First-principles data

With r2SCAN ΔSCF on r2SCAN+rVV10 geometries, we obtain for a C atom (in C4H10AlO; bonded to 3 H and Al) of the adsorbed product of the step AlMe2(OiPr) → AlMe(OiPr)* + Me* on bare Ir(111) surface (adsorbate coverage of 0.98 per nm²) (remark: its lab check passed, but had no case like this; the product may have lower forms) an E_B(C 1s) (E_F = 0, calibrated to one experimental line) of 283.04 eV.

With r2SCAN ΔSCF on r2SCAN+rVV10 geometries, we obtain for a C atom (in C2H5; bonded to 3 H and C) of reacted AlEt3 (split into C4H10Al (on Hf and O) and C2H5 (on Hf)) on clean monoclinic HfO2(001) surface (adsorbate coverage of 0.95 per nm²) (remark: its lab check passed, but had no case like this; the surface is metastable, as it has a lower form; other products may be lower) a C 1s core-level binding energy (CLBE, from the surface's pre-adsorption vacuum level, aligned to one measured peak) of 289.59 eV.

Calculations on a C atom (in a molecule with no bond to the surface; bonded to 2 H and 2 C; one of 2 alike) of intact adsorbed BuNH2 on OH/H-terminated Si(100)-(2×1) (one of each per dimer, all OH on the same side of the dimer row) (adsorbate coverage of 0.85 per nm²) with HSE06 ΔSCF on r2SCAN+rVV10 geometries (remark: the surface is metastable, as it has a lower form) yield a C 1s core-level binding energy (CLBE, from the surface's pre-adsorption vacuum level, aligned to one measured peak) of 289.54 eV.

With r2SCAN ΔSCF on r2SCAN+rVV10 geometries, we obtain for a C atom (bonded to H, 2 C and Pt, and to Zr of the surface) of intact adsorbed Pt(MeCp)Me3 on hydroxylated monoclinic ZrO2(-111), with 4.5 bridging OH per nm² (coverage 0.75 per nm²) (remark: its lab check passed, but had no case like this) a C 1s core-level binding energy (CLBE, from the surface's pre-adsorption vacuum level, aligned to one measured peak) of 289.19 eV.

Calculations on a C atom (bonded to 3 F and C) of intact adsorbed CF3COOH on distorted, bare (100) slab of cubic TaN (adsorbate coverage of 0.65 per nm²) with PBEsol ΔSCF on r2SCAN+rVV10 geometries (remark: its lab check passed, but had no case like this; the thin slab distorts; the surface is metastable, as it has a lower form; the slab is probably too thin, so it may be 0.4 eV off) yield an E_B(C 1s) (E_F = 0, calibrated to one experimental line) of 291.68 eV.

With RPBE ΔSCF on r2SCAN+rVV10 geometries, we obtain for a C atom (bonded to H and 2 C, and to Mo of the surface; one of 2 alike) of intact adsorbed Ru(EtCp)2 on bare Mo(110) surface (adsorbate coverage of 0.89 per nm²) (remark: its lab check passed, but had no case like this; partly dissociated, with a bond stretched by over 18%) an E_B(C 1s) (E_F = 0, calibrated to one experimental line) of 283.75 eV.

Calculations on a C atom (bonded to H and 2 C; one of 5 alike) of intact adsorbed SiPh(OMe)3 on bare Cu(111) surface (adsorbate coverage of 0.67 per nm²) with r2SCAN ΔSCF on r2SCAN+rVV10 geometries (remark: its lab check passed, but had no case like this) yield an E_B(C 1s) (E_F = 0, calibrated to one experimental line) of 284.35 eV.

With HSE06 ΔSCF on r2SCAN+rVV10 geometries, we obtain for a C atom (in C6H14N; bonded to H, N and 2 C; one of 2 alike) of the adsorbed product of the step SiH3* → SiH2* + H* (earlier: SiH3(NiPr2) dissociates at its bond to NiPr2) on bare wurtzite ZnO(10-10) (coverage 0.75 per nm²) (remark: its lab check passed, but had no case like this; the product may have lower forms) a C 1s core-level binding energy (CLBE, from the surface's pre-adsorption vacuum level, aligned to one measured peak) of 290.07 eV.